Calculations on BaCaScNbO6 [R3] with DFT (r2SCAN) yield a V/N of 13.4 A^3/atom.

Calculations on Y2NiAl4Ge2 (yttrium nickel aluminum germanide) [I4/mmm] with DFT (r2SCAN) yield a calculated VBM–CBM gap of 0.00 eV.

With DFT (r2SCAN), we obtain for Ca4P2ClI [R-3m] a V/N of 27.7 A^3/atom.

Calculations on Ba2ZrTiN4 [P4mm] with DFT (r2SCAN) yield a harmonic average of the effective mass of holes over crystal directions of 0.565 m0.

Calculations on Ti5WCo4 intermetallic [P4/mmm] with PET-OMat-S (machine-learned potential) (remark: without LO-TO splitting) yield a highest optical phonon frequency at Γ of 314 cm⁻¹.

With hybrid DFT (HSE06), we obtain for ZrTiNi2Si2 (zirconium titanium nickel silicide) [P-4m2] (lattice parameters set to ZrTiPt2Si2 values) a calculated VBM–CBM gap of 0.74 eV.

Calculations on ZnOsPd6 intermetallic [P4/mmm] with hybrid DFT (HSE06) yield an average DOS within approximately ±0.2 eV of the Fermi level of 0.401 states/eV per atom.

With DFT (r2SCAN), we obtain for Cr [Im-3m] ([001]–[110] shear strain: +6.75%) (remark: doubtful) a total energy per atom referenced to zero strain of 15.74 meV atom⁻¹ and a shearing stress of 7.042 GPa.

Calculations on NbW2Se6 (niobium tungsten selenide) [Cm] with rVV10 yield an average DOS within approximately ±0.2 eV of the Fermi level of 0.435 states/eV per atom.

With DFT (PBEsol), we obtain for L12 TiCo3 [Pm-3m] ([111] axis strained uniaxially by +0.8%) (remark: doubtful) a net spin moment of 0.69 μB/atom.

Calculations on Sn3S5Te [P31m] with HSE03 yield a calculated VBM–CBM gap of 1.48 eV.

With hybrid DFT (HSE06), we obtain for In3Al2BP6 [P3m1] a calculated lowest direct bandgap of 0.599 eV.

With DFT (r2SCAN), we obtain for α-Ga2O3 [R-3c] (+2.25% shear strain between [11-20] and [1-100]) an average nearest-neighbor distance of 1.925 Å, a minimum first-shell distance around Ga of 1.920 Å and a longest Ga bond length in the first coordination shell of 2.094 Å.

With DFT (PBEsol), we obtain for PtAgCuAl5 intermetallic [P3m1] a V/N of 15.7 A^3/atom.

With hybrid DFT (HSE06), we obtain for MgMn2SnO6 (magnesium manganese tin oxide) [R3] a net spin moment of 0.80 μB/atom.

With PET-OMat-S+D3(BJ) (machine-learned potential), we obtain for C3H5N5 [P21/c] (pressure: 4 GPa) a lowest zone-centre optic mode frequency (negative when imaginary) of 63.59 cm⁻¹.